First-principles data

Q: What does LDA give for monoclinic Nb17 O47 (space group P2/m, #10)?
A: The electronic density of states near the Fermi level (within about 0.4 eV) is 0.576 states/eV per atom.

Q: What does r²SCAN give for Ba3Sb2P4 (space group C2/c)?
A: The calculated direct band gap is 0.602 eV.

Q: What does evGW0@r²SCAN give for tetragonal Be2 Cd3 S1 Se4 (space group I-4m2, #119) (+3% biaxial strain in the (001) plane)?
A: The calculated direct band gap is 2.265 eV.

Q: What does PBEsol give for cubic Li1 Rh1 Sn1 Ti1 (space group F-43m, #216)?
A: The lowest optical phonon frequency at Γ (imaginary shown as negative) is 185.9 cm^-1, the ε_∞ (isotropic average) is 20.87, the n_∞ (orientational average) is 4.569 and the birefringence Δn (n_e − n_o) is 0.000.

Task: estimate the HSE06 result for orthorhombic As1 Rh1 S1 (space group Pmn2_1, #31).
Answer: calculated direct band gap 1.831 eV

Q: What does HSE06 give for cubic Ca8 Cu1 (space group Fm-3m, #225) (remark: doubtful)?
A: The electronic density of states near the Fermi level (within about 0.2 eV) is 0.914 states/eV per atom.

Q: What does r²SCAN give for CoRuF6 (space group P312)?
A: The formation energy per atom is -2.1 eV per atom.

Q: What does BEEF-vdW give for VFe5Al2 (space group R-3m) (remark: doubtful)?
A: The magnetic moment per atom is 0.4 Bohr magnetons per atom.